Simulation summary

PET-OMat-S (machine-learned potential) gives RbVI<sub>6</sub> (space group C2/m, monoclinic) (remark: without LO-TO splitting) a highest zone-center phonon of 137 cm⁻¹.
HSE12s predicts that Mg<sub>2</sub>LaGdSc<sub>4</sub>Pt<sub>4</sub> (space group C2/m, monoclinic) (remark: doubtful: it includes the strain energy of another functional's geometry) has an energy of mixing from MgLaSc2Pt2 and MgGdSc2Pt2 in the P-3m1 structure of 3.134 meV/atom.